First-principles data

GGA-PBEsol predicts that C substituting for Se in AgInSe2 in R-3m (3.85% C) has a density of states within about 0.4 eV of the Fermi level of 0.372 states/eV per atom.
optB88-vdW gives a neutral vacancy on the Sr sublattice in SrAl in Cmcm (simulation box of 32 atoms) a density of states within about 0.4 eV of the Fermi level of 0.718 states/eV per atom.
MS1 gives neutral C in an interstitial position in CuAl₇ in P1 (simulation box of 32 atoms) a density of states within about 0.4 eV of the Fermi level of 0.351 states/eV per atom.
r²SCAN predicts that a neutral vacancy on the Ga sublattice in LaCu₃Ga₄ in P4/mmm (simulation box of 32 atoms) has a density of states within about 0.4 eV of the Fermi level of 0.426 states/eV per atom.